Simulation summary

A C atom (bonded to 2 N and C; one of 2 alike) of intact adsorbed bis(N,N'-diisopropylacetamidinato)magnesium on low-cristobalite SiO2 (101) facet terminated by single silanols at 4.9/nm² (adsorbed at an areal density of 0.61/nm²) was studied in r²SCAN ΔSCF on r²SCAN+rVV10 geometries (remark: not checked against measurements; at best metastable, as a reacted form is lower), where its core-level C 1s binding-energy shift (relative to C bonded to 2 N and C in gaseous Mg(iPr-amd)2) equals 0.18 eV, its initial-state part of the C 1s shift (relative to C bonded to 2 N and C in gaseous Mg(iPr-amd)2) equals 0.76 eV and its final-state (screening) part of the C 1s shift (relative to C bonded to 2 N and C in gaseous Mg(iPr-amd)2) equals -0.58 eV.
Within LAK on r²SCAN geometries, an O atom (bonded to 2 Ga and 1 Zn; 3.17 Å from the defect) at interstitial H (charge -1; as a hydroxyl; nearest metals Zn at 2.3 Å, Zn at 2.5 Å, Zn at 2.6 Å, Zn at 2.6 Å and Ga at 2.8 Å) in a-Ga-Zn-O (cation ratio Ga:Zn = 1:1) (remark: such values missed their lab check; a learned potential made the glass; metals trap two of the electrons) is found to have a ¹⁷O quadrupolar coupling constant C_Q of 5.29 MHz.